DFT results

orthorhombic CrIr (1 0 0) [Pmma, No. 51], film thickness 12.5 Å by r²SCAN → specific surface energy 2.6 J/m²
Ba2InGa3Ge4 [P-4m2] by PBEsol → density of states N(E) averaged over approximately E_F ± 0.4 eV 0.368 states/eV per atom
monoclinic PbGeI4 [C2/m, No. 12], nanosheet, 4L by rVV10 → VBM depth below vacuum 6.1 eV
wurtzite gallium(III) arsenide [P63mc, No. 186], palladium at the gallium position (PdGa), on 1 of 18 sublattice sites by BEEF-vdW → theoretical E_gap (HOMO-LUMO) 0.000 eV
HfTiSi2O8 [Immm], neutral O vacancy (next to 1 Hf, 1 Si and 1 Ti), 48-atom cell, from the pure elements by MACE-MPA-0 (machine-learned potential) → E_f 4.7 eV
Ti2AlC MAX phase [P63/mmc, No. 194], vanadium at the titanium position, on 1 of 16 sublattice sites by HSE06 → density of states N(E) averaged over approximately E_F ± 0.4 eV 0.270 states/eV per atom
monoclinic K2SnSeTe [P21/m, No. 11] by DD-r2SCANH → theoretical largest energy gap near the Fermi level 1.652 eV, theoretical E_gap (HOMO-LUMO) 1.652 eV
monoclinic Mg3La4Co2 (1 1 0) [P2/m, No. 10], film thickness 9.9 Å by HSE06 → density of states N(E) averaged over approximately E_F ± 0.2 eV 0.669 states/eV per atom
MnNi3 [P63/mmc], (0001) surface, 4.0 Å film by PBEsol+SOC → largest local magnetic moment (spin contribution) 3.654 Bohr magnetons, max. abs. orbital moment on a single atom 0.031 Bohr magnetons
orthorhombic Au2Ag [Pnma, No. 62], neutral vacancy on the gold sublattice (VAu) (site 2 of 2), in the gold-rich limit, using a cell of 24 atoms by mBEEF (remark: doubtful: it includes the strain energy of another functional's geometry) → E_f 0.6 eV
trigonal Co5Pt3Ni6 [P3m1, No. 156], copper at the nickel position (CuNi) (site 6 of 6), Cu doping level: 16.7% by PBEsol+DMFT → largest lasting magnetic moment of any d shell in the paramagnetic regime 1.315 Bohr magnetons, largest equal-time local magnetic moment of any d shell 1.800 Bohr magnetons
hexagonal lithium niobite (LiNbO2) [P63/mmc, No. 194], copper at the niobium position (CuNb), on 1 of 8 sublattice sites by LDA → theoretical largest energy gap near the Fermi level 0.321 eV, theoretical E_gap (HOMO-LUMO) 0.000 eV
trigonal Ge2Te3 [P-31m, No. 162] by HSE06 → theoretical energy band gap 0.0 eV
VWAsP [Pmn21], (010) surface, 17.1 Å film by HSE06 (remark: doubtful: it includes the strain energy of another functional's geometry) → specific surface energy 2.2 J/m²
monoclinic Ru4IrRhCo8 [Pm, No. 6] by SevenNet-0 (machine-learned potential) → cell volume per atom 12 A^3/atom
monoclinic strontium pyrotantalate (Sr2Ta2O7) [C2/m, No. 12], (1 1 0) slab, film thickness 11.2 Å by HSE06 → VBM depth below vacuum 7.0 eV
orthorhombic lithium ozonide (LiO3) [Imm2, No. 44], (0 1 0) slab, film thickness 7.5 Å by HSE06 → theoretical energy band gap 0.0 eV
hexagonal Zr4SnC2Sb (11-20) [P-6m2, No. 187], film thickness 5.1 Å by r²SCAN → electron work function 3.5 eV
monoclinic In5GaAs2Sb4 (1 0 0) [C2, No. 5], film thickness 13.4 Å by HSE06 → electron affinity χ 4.1 eV
Co8In [I4/mmm], (001) surface, 5.3 Å film by HSE06 (remark: doubtful: the cells may be in different spin or electronic states, so their differences needn't come from the stated change) → density of states N(E) averaged over approximately E_F ± 0.2 eV 0.134 states/eV per atom, near-E_F spin polarization 66.91 %, largest local magnetic moment (spin contribution) 2.265 Bohr magnetons
ScPtAu [I4mm], neutral Au vacancy, 27-atom cell by r²SCAN → avg. 1NN radial relaxation around the defect (+ outward, − inward) -0.052 angstrom, maximum change in position of a host atom 0.576 angstrom
monoclinic FeCoNiB3 [Cm, No. 8], neutral vacancy on the nickel sublattice (VNi) (site 2 of 2), 36-atom supercell by r²SCAN → density of states N(E) averaged over approximately E_F ± 0.4 eV 0.384 states/eV per atom, near-E_F spin polarization -8.17 %, total magnetic moment per cell 9.935 Bohr magnetons, largest local magnetic moment (spin contribution) 1.789 Bohr magnetons
tetragonal ZrTiPt2Si2 [P-4m2, No. 115], nitrogen at the silicon position (NSi) (site 2 of 2), on 1 of 8 sublattice sites by HSE06 → ΔE_sub 4.7 eV
tetragonal Rh8Cu [I4/mmm, No. 139] by HSEsol → density of states N(E) averaged over approximately E_F ± 0.2 eV 1.102 states/eV per atom